MgZnTe2 (space group P3m1), +1.2% biaxial strain in the (0001) plane | GLLB-SC | effective mass of electrons 0.15 m_0
NaLaTi2O6 (space group Amm2), +3.6% shear strain between [010] and [001] | AM05 | effective mass of electrons 0.80 m_0
WMoSe2Te2 (space group P3m1), +1.5% uniaxial strain along [11-20] | RPBE (remark: doubtful) | effective mass of electrons 0.58 m_0
SiGe (space group Cm), +1% (001) biaxial strain | DFT (PBE) | effective mass of electrons 0.15 m_0
SrMg2As2 (space group P-3m1) | DFT (PBEsol) | effective mass of electrons 0.36 m_0
AuKBrI (space group R3m), at 1.5 gigapascals | DFT (PBE) (remark: doubtful: the gap is so narrow that the bands may be inverted) | effective mass of electrons 0.05 m_0
B2NP (space group P-6m2), at 6 GPa | vdW-DF | effective mass of electrons 0.14 m_0
Al2GeSiO7 (space group Cm), +1% biaxial strain in the (001) plane, other dimensions held | r2SCAN meta-GGA | effective mass of electrons 0.45 m_0
double perovskite AgRb2SbCl6, (111)-plane biaxial strain: +2.4%, cell clamped out of plane | DFT (PBEsol) (remark: doubtful) | effective mass of electrons 0.35 m_0
Sn4KP3O12 (space group R3c) | DFT (PBE) (remark: doubtful: the result may have an error that comes from the set-up or the analysis) | effective mass of electrons 3.11 m_0
Al2SeS (space group P-6m2) | r2SCAN+rVV10 | effective mass of electrons 0.50 m_0
GaInSTe (space group Pm), +1.6% (001) biaxial strain | DFT (PBE) (remark: doubtful: the k-points may have missed a band edge, or a crossing of bands) | effective mass of electrons 0.37 m_0
Sc2Ti2O7 (space group C2/m), +1.5% uniaxial strain along [100] | DFT (PBEsol) | effective mass of electrons 2.74 m_0
Al3BiO6 (space group Cm) | DFT-LDA (remark: doubtful) | effective mass of electrons 0.92 m_0
Y2GaBN4 (space group Pmm2) | DFT-LDA | effective mass of electrons 0.19 m_0
YIn3Sc2N6 (space group Cm) | r2SCAN meta-GGA (remark: doubtful) | effective mass of electrons 0.22 m_0
Sr2ZrTiO6 (space group I4/m), -1.5% biaxial strain in the (110) plane | DFT (PBE) (remark: doubtful) | effective mass of electrons 0.80 m_0
ScAlO3 (space group R3m), -1% uniaxial strain along [11-20] | rev-vdW-DF2 (remark: doubtful) | effective mass of electrons 1.60 m_0
hexagonal lithium peroxide (space group P63/mmc), +1.5% (0001) biaxial strain | DFT (PBEsol) | effective mass of electrons 0.92 m_0
Sn3Ge3N8 (space group R-3m), +0.75% (0001) biaxial strain | DFT (PBEsol) | effective mass of electrons 0.12 m_0
Hg4Te2SeS (space group Cm) | DFT (PBEsol) | effective mass of electrons 0.48 m_0
Zn2Cd3S3Se2 (space group Cm), +2.25% strain applied along the [001] axis | optB88-vdW | effective mass of electrons 0.10 m_0
GeSb2S2Te2, atomically thin sheet | rVV10 (remark: doubtful) | effective mass of electrons 0.12 m_0
Ta2LiNaO6 (space group R3) | AM05 | effective mass of electrons 2.41 m_0
21R-silicon carbide | r2SCAN meta-GGA | effective mass of electrons 0.49 m_0; vs expt.: SiC (phase not stated): electron mass = 0.6 m_e (mean value)
GaAlN2 (space group P3m1), +1.5% biaxial strain in the (11-20) plane | r2SCAN meta-GGA | effective mass of electrons 0.24 m_0
Au2CaO4 (space group I41/a), in the unit cell of SrAu2O4 | r2SCAN meta-GGA | effective mass of electrons 2.78 m_0
Sr2AlNbO6 (strontium aluminum niobate) (space group P4/mmm) | PBE+rVV10L (remark: doubtful) | effective mass of electrons 0.39 m_0
MoSSe, atomically thin sheet, uniaxially strained in-plane by +0.8%, normal to a shortest lattice vector | GFN1-xTB (tight binding) | effective mass of electrons 0.56 m_0
W4Se7Te (space group Cm) | DFT-LDA (remark: doubtful) | effective mass of electrons 0.44 m_0
Y3In5N8 (space group Cmm2), -1.2% biaxial strain in the (001) plane | DFT (PBE) | effective mass of electrons 0.18 m_0
HfZnCu2Se4 (space group I-4), +1% strain applied along the [001] axis | DFT (PBEsol) | effective mass of electrons 0.51 m_0